Q: What does DFT-r2SCAN give for neutral antisite gallium on the indium sublattice in ScInGa₂N₄ (space group R3̄m, No. 166) (32-atom supercell)?
A: The average outward displacement of the defect's nearest neighbors is -0.079 Å and the maximum host-atom displacement Δr_max is 0.327 Å.

Task: estimate the r2SCAN+D3(BJ) result for a neutral Se vacancy (site 3 of 3) in Hf2TiSe3Te3 (space group P3m1) (36-atom cell).
Answer: average outward displacement of the defect's nearest neighbors -0.004 Å and maximum host-atom displacement Δr_max 0.033 Å